Q: What does r2SCAN+rVV10 shifted to the HSE06 gap give for HgNpSnBr6 [P312, no. 149]?
A: The n∞ is 2.22, the electronic part of the relative permittivity (εel) is 4.93, the n(589 nm) is 2.16, the birefringence Δn at long wavelengths is 0.046, the birefringence at 589 nm is 0.169 and the direct absorption edge (α = 1 μm⁻¹) is 1.14 eV.

Task: estimate the r2SCAN shifted to the HSE06 gap result for alpha-Cs2MoO4 [Pnma, no. 62].
Answer: n∞ 1.75, electronic part of the relative permittivity (εel) 3.07, n(589 nm) 1.78, birefringence Δn at long wavelengths 0.012, birefringence at 589 nm 0.013 and Abbe number (νd) 38

Q: What does r2SCAN+rVV10 shifted to the HSE06 gap give for BiCdO2Br [P21/m]?
A: The n∞ is 2.16, the electronic part of the relative permittivity (εel) is 4.68, the n(589 nm) is 2.24, the birefringence Δn at long wavelengths is 0.083, the birefringence at 589 nm is 0.092 and the Abbe number (νd) is 21.

Task: estimate the r2SCAN shifted to the HSE06 gap result for Na2ClF [P4/nmm].
Answer: n∞ 1.49, electronic part of the relative permittivity (εel) 2.21, n(589 nm) 1.50, birefringence Δn at long wavelengths 0.006, birefringence at 589 nm 0.006 and Abbe number (νd) 51

Task: estimate the r2SCAN shifted to the HSE06 gap result for MgSbAsO6 [P-31c, no. 163].
Answer: n∞ 1.85, electronic part of the relative permittivity (εel) 3.41, n(589 nm) 1.87, birefringence Δn at long wavelengths 0.085, birefringence at 589 nm 0.088 and Abbe number (νd) 51

Q: What does r2SCAN shifted to the HSE06 gap give for Cs2K2B10O17 [C2/c]?
A: The n∞ is 1.54, the electronic part of the relative permittivity (εel) is 2.38, the n(589 nm) is 1.55, the birefringence Δn at long wavelengths is 0.054, the birefringence at 589 nm is 0.056 and the Abbe number (νd) is 79.

Q: What does r2SCAN shifted to the HSE06 gap give for CuInO(PO4) [Pnma, no. 62]?
A: The n∞ is 1.78, the electronic part of the relative permittivity (εel) is 3.15, the n(589 nm) is 1.80, the birefringence Δn at long wavelengths is 0.078, the birefringence at 589 nm is 0.096 and the Abbe number (νd) is 36.

Q: What does r2SCAN shifted to the HSE06 gap give for β-PtO2?
A: The n∞ is 3.22, the electronic part of the relative permittivity (εel) is 10.4, the n(589 nm) is 4.31, the birefringence Δn at long wavelengths is 0.096, the birefringence at 589 nm is 0.268 and the direct absorption edge (α = 1 μm⁻¹) is 2.18 eV.

Q: What does r2SCAN+U shifted to the HSE06 gap give for Li4FeSbTe2O12 [P1, no. 1]?
A: The n∞ is 1.99, the electronic part of the relative permittivity (εel) is 3.94, the n(589 nm) is 2.04, the birefringence Δn at long wavelengths is 0.020, the birefringence at 589 nm is 0.029 and the Abbe number (νd) is 23.

Task: estimate the r2SCAN shifted to the HSE06 gap result for YBO3 [Ama2].
Answer: n∞ 1.75, electronic part of the relative permittivity (εel) 3.07, n(589 nm) 1.77, birefringence Δn at long wavelengths 0.086, birefringence at 589 nm 0.090 and Abbe number (νd) 60

Q: What does r2SCAN+U+rVV10 shifted to the HSE06 gap give for Ga2CrCl8 [C2/m, no. 12]?
A: The n∞ is 1.71, the electronic part of the relative permittivity (εel) is 2.93, the n(589 nm) is 1.73, the birefringence Δn at long wavelengths is 0.069, the birefringence at 589 nm is 0.074 and the Abbe number (νd) is 44.

Task: estimate the r2SCAN shifted to the HSE06 gap result for K4PaO5 [P-1, no. 2].
Answer: n∞ 2.08, electronic part of the relative permittivity (εel) 4.31, n(589 nm) 1.92, birefringence Δn at long wavelengths 0.200, birefringence at 589 nm 0.914 and direct absorption edge (α = 1 μm⁻¹) 1.08 eV